| Formula | System | Theory | Remark | Result |
|---|---|---|---|---|
| a free-standing (-111) film of 6 cation layers cut from monoclinic (P21/c) ZrO2 | bare, doped with 1 Hf for Zr per 44 Å² cell, dopants in the outermost cation layer | r2SCAN+rVV10 | not checked against measurements | mean doping-induced bond-vector change in cation layer 1 from the dopant-side face 0.02 angstrom; mean doping-induced bond-vector change in cation layer 2 from the dopant-side face 0.01 angstrom; mean doping-induced bond-vector change in cation layer 3 from the dopant-side face 0.00 angstrom; mean doping-induced bond-vector change in cation layer 4 from the dopant-side face 0.00 angstrom; mean doping-induced bond-vector change in cation layer 5 from the dopant-side face 0.00 angstrom; mean doping-induced bond-vector change in cation layer 6 from the dopant-side face 0.00 angstrom |
| a free-standing (111) film of 6 cation layers cut from polar orthorhombic (Pca21) HfO2 | polar axis c, 1×2 cell, with 2 × (OH⁻ added on the positive face and H⁺ added on the negative face), doped with 2 Y for Hf and 1 O vacancy per 90 Å² cell, dopants in the outermost cation layer at the polarization's positive face | r2SCAN+rVV10 | not checked against measurements | mean bond-vector displacement upon doping in cation plane 1, counted from the positive polarization face 0.34 angstrom; mean bond-vector displacement upon doping in cation plane 2, counted from the positive polarization face 0.07 angstrom; mean bond-vector displacement upon doping in cation plane 3, counted from the positive polarization face 0.01 angstrom; mean bond-vector displacement upon doping in cation plane 4, counted from the positive polarization face 0.00 angstrom; mean bond-vector displacement upon doping in cation plane 5, counted from the positive polarization face 0.00 angstrom; mean bond-vector displacement upon doping in cation plane 6, counted from the positive polarization face 0.00 angstrom |
| wurtzite AlN (10-10) slab model (space group P63mc, 6 cation layers, no substrate) | p(3×2), clean surfaces, 1 La on Al sites per 92 Å², dopants in the central layers | r2SCAN+rVV10 | not checked against measurements | average bond-vector distortion on doping, cation layer 1 from the surface, two-face average 0.03 angstrom; average bond-vector distortion on doping, cation layer 2 from the surface, two-face average 0.04 angstrom; average bond-vector distortion on doping, cation layer 3 from the surface, two-face average 0.09 angstrom |